1. LaNiCu11 [P-1], neutral nickel antisite on the copper site (Ni_Cu) (next to 12 Cu, 1 La and 1 Ni), 26-atom simulation cell: PBEsol near-Fermi-level density of states (DOS, window half-width ≈ 0.4 eV) 0.416 states/eV per atom
2. Ti4Fe2Ir4Pd2Zn3Ga [Fmm2]: r²SCAN near-Fermi-level density of states (DOS, window half-width ≈ 0.4 eV) 0.276 states/eV per atom, E_mix (ref. Ti2FeIr2PdZn2 and Ti2FeIr2PdGa2, both P-4m2) -9.355 meV/atom